Crystal  Space group  Case  Functional  Remark  Result  experiment
CsInI₂  R3̄m  -  mBEEF  -  hole eff. mass (directional harmonic avg.) 1.933 m0  -
Li2CrO2  P-3m1  -  PBEsol+DMFT  not the ground state  calculated Eg 0.00 eV  -
K₂Te  P4/nmm  -  HSE06  -  calculated direct band gap 2.605 eV  -
KNa₄Br₅  R3̄m  in the unit cell of KNa₄Cl₅  HSE06  -  calculated direct band gap 5.859 eV  -
K6H4IBr  C2/m  -  DD-r2SCANH  -  calculated Eg 6.41 eV  -
MnZn₃Te₄  P4̄2m  (110) biaxial strain, ε∥ = +1.6%, ε⊥ = 0  PET-OMat-S+D3(BJ) (machine-learned potential)  -  highest Gamma-point phonon wavenumber of the calculated cell 206.9 cm-1; energy difference ΔE with respect to the unstrained lattice 5.187 meV per atom; average in-plane stress (tensile positive) 1.707 GPa  -
hexagonal close-packed Pb  -  hexagonal close-packed starting structure  BEEF-vdW  -  calculated Eg 0.00 eV  Pb (phase not stated): band gap = 0 eV (a metal, no gap)
Rb2VCl3F  Immm  +1.6% uniaxial strain along [001]  HSE06  not the ground state  calculated Eg 3.23 eV  -